Task: estimate the HSE06 + transition-state theory with r2SCAN prefactors result for a V_O+2H complex in a-GaZnO (Ga:Zn = 2:1) (site average) (remark: a learned potential made the glass; not checked against measurements).
Answer: log10 of the hop rate (s⁻¹) for the lowest-barrier H jump between metal atoms, charge state 0, 100 °C 1.9

Task: estimate the r2SCAN + transition-state theory result for an O vacancy in amorphous Ga-Zn oxide (Ga:Zn = 1:1) (mean over sites) (remark: a learned potential made the glass; not checked against measurements; leaves out hops that are too fast for the theory, which lowers the mean).
Answer: log10 k_hop(250 °C) in s⁻¹, minimum-E_m vacancy jump, vacancy charge +2 5.3 and log10 k_hop(400 °C) in s⁻¹, minimum-E_m vacancy jump, vacancy charge +2 6.9

Task: estimate the r2SCAN + transition-state theory result for hydrogen interstitial (H_i) in amorphous In-Sc oxide with In:Sc = 5:1 (site average) (remark: a learned potential made the glass; not checked against measurements; in r2SCAN it would probably ionise first at some sites).
Answer: log10 of the hop rate (s⁻¹) for the lowest-barrier H jump between metal atoms, charge state -1, 100 °C 2.1, log10 of the hop rate (s⁻¹) for the lowest-barrier H jump between metal atoms, charge state -1, 250 °C 5.2 and log10 of the hop rate (s⁻¹) for the lowest-barrier H jump between metal atoms, charge state -1, 400 °C 7.0

Q: What does DD-PBE0 + transition-state theory with r2SCAN prefactors give for interstitial O in amorphous In-Ga-Zn oxide (In:Ga:Zn = 1:1:4) (mean over sites) (remark: a learned potential made the glass; not checked against measurements; it may sooner change its charge at some sites; a lower hop is often missed)?
A: The log10 of the lowest-barrier hop rate per second, charge -2, spare oxide ion moving on, at 100 °C is 3.1, the log10 of the lowest-barrier hop rate per second, charge -2, spare oxide ion moving on, at 250 °C is 5.8 and the log10 of the lowest-barrier hop rate per second, charge -2, spare oxide ion moving on, at 400 °C is 7.4.